Calculated properties

Calculations on CaNi4In [F-43m] (no spin) with r2SCAN meta-GGA yield a volume of 14 Å³ per atom.
Calculations on monoclinic nickel titanium nitride (NiTi2N3) [#12] with r2SCAN meta-GGA yield a volume of 11 Å³ per atom.